With r²SCAN, we obtain for Zr5Si2P2 (Cmce) a magnetic moment per atom of 0.00 μB per atom.
With r2SCAN+rVV10, we obtain for the Ba11Ca7B12N24(20-1) surface (C2/m) (remark: perhaps lowered by a distortion) a surface energy γ of 1.46 J/m^2.
With r²SCAN, we obtain for interstitial H in Pt2Al3 (P-3m1) a binding energy for single-H insertion of -0.80 eV, an effective volume of one added hydrogen atom of 2.8 Å³ and a change in the cell's net magnetic moment due to a single hydrogen interstitial of 0.00 μ_B.
With r²SCAN, we obtain for Cu17SiP9 (I-4m2) a bulk modulus of 123 GPa.